Task: estimate the LAK on r²SCAN geometries result for a Ga atom (bonded to 4 O; 3.70 Å from the defect) at interstitial H (charge +1; as a hydroxyl; nearest metals In at 2.4 Å, In at 2.6 Å, Ga at 2.9 Å, In at 3.0 Å and Ga at 3.1 Å) in amorphous InGaZnO4 (a-InGaZnO4) (remark: such values missed their lab check; a learned potential made the glass).
Answer: quadrupole interaction constant C_Q of the ⁷¹Ga nucleus -11.8 MHz